First-principles data

SG4 run on C4H9N5 (C2/c, monoclinic) (remark: doubtful) finished: hole mass (harmonic mean over directions) = 3.609 m_e
WC run on AuPdSb4 (P4/mmm, tetragonal) finished: density of states within about 0.2 eV of the Fermi level = 0.348 states/eV per atom
PBEsol run on MgCd2Te3 (C2) finished: volume = 30.0 Å³/atom
AM05 run on Ba3Pd8Pt (R-3m, rhombohedral), constrained to the Ca3PtPd8 lattice finished: density of states within about 0.4 eV of the Fermi level = 0.594 states/eV per atom